Q: What does r²SCAN+rVV10 give for TiAl (101) (P4/mmm) on top of Ag2ZnSiS4 (010) (Pc)?
A: The shortest interfacial contact distance is 2.52 Å and the dipole potential step across the interface is -0.64 eV.

Task: estimate the r²SCAN+rVV10 result for Cmcm VB(010) on P4/nmm BaHfN2(001).
Answer: shortest interfacial contact distance 1.97 Å and dipole potential step across the interface 3.94 eV

Task: estimate the r²SCAN+rVV10 result for P-6m2 TaN(11-20) on Cm ScAl3N4(010) [wurtzite (11-20)].
Answer: shortest interfacial contact distance 1.94 Å and dipole potential step across the interface 1.46 eV

Task: estimate the r²SCAN+rVV10 result for TaB2 (10-11) (P6/mmm) on top of CaF2 (110) (Fm-3m).
Answer: shortest interfacial contact distance 2.14 Å and dipole potential step across the interface 2.23 eV